BaCaGe [P4/nmm], at 600 K by r2SCAN meta-GGA => κ$_{ph}$ 0.85 W/m·K, lattice thermal conductivity κ$_l$ in the absence of isotopic disorder 0.86 W/m·K, polycrystalline lattice thermal conductivity (100 nm grain size) 0.76 W/m·K, thermal diffusivity of the lattice 0.71 mm²/s, C$_V$ 1.21 MJ/(m³ K), heat-capacity-weighted relative anharmonic linewidth (% of phonon frequency) 6.2
Sr$_2$Cr$_3$O$_8$ [P$\bar{1}$], at 300 K by r²SCAN+U => phononic part of the thermal conductivity for heat flow along the crystallographic a axis 8.4 W/m·K, lattice thermal conductivity κ$_l$ in the b direction 7.1 W/m·K, lattice thermal conductivity along the c axis 7.2 W/m·K
SrCuScTe$_2$Se [Cmcm], at 600 K by r²SCAN+rVV10 => phononic part of the thermal conductivity for heat flow along the crystallographic a axis 1.6 W/m·K, lattice thermal conductivity κ$_l$ in the b direction 0.88 W/m·K, lattice thermal conductivity along the c axis 1.1 W/m·K
Mg3PdO2(BO3)2 [C2/m], at 600 K by r2SCAN meta-GGA => phononic part of the thermal conductivity for heat flow along the crystallographic a axis 5.8 W/m·K, lattice thermal conductivity κ$_l$ in the b direction 17 W/m·K, lattice thermal conductivity along the c axis 11 W/m·K
Na$_2$BeGeO$_4$ [P2$_1$/c], at 300 K by r2SCAN meta-GGA => κ$_{ph}$ 3.7 W/m·K, lattice thermal conductivity κ$_l$ in the absence of isotopic disorder 3.7 W/m·K, polycrystalline lattice thermal conductivity (100 nm grain size) 2.9 W/m·K, thermal diffusivity of the lattice 1.4 mm²/s, C$_V$ 2.63 MJ/(m³ K), heat-capacity-weighted relative anharmonic linewidth (% of phonon frequency) 2.4
Ca$_2$MoN$_3$ [P$\bar{1}$], at 300 K by r2SCAN meta-GGA => phononic part of the thermal conductivity for heat flow along the crystallographic a axis 3.0 W/m·K, lattice thermal conductivity κ$_l$ in the b direction 4.0 W/m·K, lattice thermal conductivity along the c axis 3.5 W/m·K
Ag$_2$ZnIn$_2$S$_5$ [Cm], at 300 K by r2SCAN meta-GGA => phononic part of the thermal conductivity for heat flow along the crystallographic a axis 1.1 W/m·K, lattice thermal conductivity κ$_l$ in the b direction 1.8 W/m·K, lattice thermal conductivity along the c axis 0.93 W/m·K
Sr7CaPt2O12 [R32], at 600 K by r2SCAN meta-GGA => κ$_{ph}$ 2.2 W/m·K, lattice thermal conductivity κ$_l$ in the absence of isotopic disorder 2.2 W/m·K, polycrystalline lattice thermal conductivity (100 nm grain size) 1.9 W/m·K, thermal diffusivity of the lattice 0.81 mm²/s, C$_V$ 2.70 MJ/(m³ K), heat-capacity-weighted relative anharmonic linewidth (% of phonon frequency) 3.9
K$_2$Sm$_2$IrO$_7$ [R$\bar{3}$c], at 300 K by r2SCAN meta-GGA => phononic part of the thermal conductivity for heat flow along the crystallographic a axis 2.4 W/m·K, lattice thermal conductivity κ$_l$ in the b direction 2.4 W/m·K, lattice thermal conductivity along the c axis 3.5 W/m·K
BiGeSbO6 [P312], at 600 K by r2SCAN meta-GGA => κ$_{ph}$ 3.3 W/m·K, lattice thermal conductivity κ$_l$ in the absence of isotopic disorder 3.3 W/m·K, polycrystalline lattice thermal conductivity (100 nm grain size) 2.8 W/m·K, thermal diffusivity of the lattice 1.1 mm²/s, C$_V$ 2.99 MJ/(m³ K), heat-capacity-weighted relative anharmonic linewidth (% of phonon frequency) 3.2
Pt$_2$SnO$_6$ [C2/m], at 300 K by r²SCAN+rVV10 => phononic part of the thermal conductivity for heat flow along the crystallographic a axis 41 W/m·K, lattice thermal conductivity κ$_l$ in the b direction 100 W/m·K, lattice thermal conductivity along the c axis 34 W/m·K
LiSi$_2$N$_3$ [Cmc2$_1$], at 600 K by r2SCAN meta-GGA => κ$_{ph}$ 26 W/m·K, lattice thermal conductivity κ$_l$ in the absence of isotopic disorder 26 W/m·K, polycrystalline lattice thermal conductivity (100 nm grain size) 16 W/m·K, thermal diffusivity of the lattice 7.1 mm²/s, C$_V$ 3.59 MJ/(m³ K), heat-capacity-weighted relative anharmonic linewidth (% of phonon frequency) 1.1
ZnIn$_2$Se$_4$ [P$\bar{4}$2m], at 600 K by r²SCAN+rVV10 => κ$_{ph}$ 2.8 W/m·K, lattice thermal conductivity κ$_l$ in the absence of isotopic disorder 2.8 W/m·K, polycrystalline lattice thermal conductivity (100 nm grain size) 1.9 W/m·K, thermal diffusivity of the lattice 1.8 mm²/s, C$_V$ 1.53 MJ/(m³ K), heat-capacity-weighted relative anharmonic linewidth (% of phonon frequency) 2.4
Ba$_2$Co(SeO$_3$)$_2$Cl$_2$ [Pnnm], at 300 K by r²SCAN+U => phononic part of the thermal conductivity for heat flow along the crystallographic a axis 1.4 W/m·K, lattice thermal conductivity κ$_l$ in the b direction 0.88 W/m·K, lattice thermal conductivity along the c axis 1.8 W/m·K
Cs3Al2F9 [P63/mmc], at 300 K by r2SCAN meta-GGA => phononic part of the thermal conductivity for heat flow along the crystallographic a axis 0.81 W/m·K, lattice thermal conductivity κ$_l$ in the b direction 0.81 W/m·K, lattice thermal conductivity along the c axis 1.0 W/m·K
W$_2$C [Pbcn], at 600 K by r2SCAN meta-GGA (remark: metallic, and in good metals electrons carry most of the heat; by r2SCAN, their part is 22 W/(m K) at 300 K; the lattice part leaves out scattering by electrons, so may be too high) => κ$_{ph}$ 8.2 W/m·K, lattice thermal conductivity κ$_l$ in the absence of isotopic disorder 8.6 W/m·K, polycrystalline lattice thermal conductivity (100 nm grain size) 6.2 W/m·K, thermal diffusivity of the lattice 2.7 mm²/s, C$_V$ 3.09 MJ/(m³ K), heat-capacity-weighted relative anharmonic linewidth (% of phonon frequency) 0.55
CaFeO$_2$Cl [C2/m], at 300 K by r²SCAN+U => κ$_{ph}$ 5.0 W/m·K, lattice thermal conductivity κ$_l$ in the absence of isotopic disorder 5.1 W/m·K, polycrystalline lattice thermal conductivity (100 nm grain size) 3.7 W/m·K, thermal diffusivity of the lattice 2.4 mm²/s, C$_V$ 2.11 MJ/(m³ K), heat-capacity-weighted relative anharmonic linewidth (% of phonon frequency) 2.0
arsenopyrite-type FeAsTe, at 300 K by r2SCAN meta-GGA => κ$_{ph}$ 18 W/m·K, lattice thermal conductivity κ$_l$ in the absence of isotopic disorder 18 W/m·K, polycrystalline lattice thermal conductivity (100 nm grain size) 8.9 W/m·K, thermal diffusivity of the lattice 8.3 mm²/s, C$_V$ 2.12 MJ/(m³ K), heat-capacity-weighted relative anharmonic linewidth (% of phonon frequency) 0.35
HgCdTe$_2$ [R3m], at 300 K by r²SCAN+rVV10 => phononic part of the thermal conductivity for heat flow along the crystallographic a axis 1.2 W/m·K, lattice thermal conductivity κ$_l$ in the b direction 1.2 W/m·K, lattice thermal conductivity along the c axis 0.96 W/m·K
NaLiNb$_2$Se$_4$ [P$\bar{3}$m1], at 300 K by r2SCAN meta-GGA => κ$_{ph}$ 8.3 W/m·K, lattice thermal conductivity κ$_l$ in the absence of isotopic disorder 8.6 W/m·K, polycrystalline lattice thermal conductivity (100 nm grain size) 5.7 W/m·K, thermal diffusivity of the lattice 4.2 mm²/s, C$_V$ 1.98 MJ/(m³ K), heat-capacity-weighted relative anharmonic linewidth (% of phonon frequency) 1.4
Lu6UO12 [R-3], at 300 K by r2SCAN meta-GGA => phononic part of the thermal conductivity for heat flow along the crystallographic a axis 4.7 W/m·K, lattice thermal conductivity κ$_l$ in the b direction 4.7 W/m·K, lattice thermal conductivity along the c axis 6.4 W/m·K
Ba4NdMn3O12 [R-3m], at 300 K by r²SCAN+U (remark: metallic, and in good metals electrons carry most of the heat; the lattice part leaves out scattering by electrons, so may be too high) => phononic part of the thermal conductivity for heat flow along the crystallographic a axis 1.1 W/m·K, lattice thermal conductivity κ$_l$ in the b direction 1.1 W/m·K, lattice thermal conductivity along the c axis 1.4 W/m·K
NbS2Cl2 [C2/m], at 600 K by r²SCAN+rVV10 => κ$_{ph}$ 3.2 W/m·K, lattice thermal conductivity κ$_l$ in the absence of isotopic disorder 3.2 W/m·K, polycrystalline lattice thermal conductivity (100 nm grain size) 2.4 W/m·K, thermal diffusivity of the lattice 1.7 mm²/s, C$_V$ 1.85 MJ/(m³ K), heat-capacity-weighted relative anharmonic linewidth (% of phonon frequency) 2.3
BaCdO$_2$ [Pnma], at 300 K by r2SCAN meta-GGA => phononic part of the thermal conductivity for heat flow along the crystallographic a axis 3.5 W/m·K, lattice thermal conductivity κ$_l$ in the b direction 4.0 W/m·K, lattice thermal conductivity along the c axis 3.5 W/m·K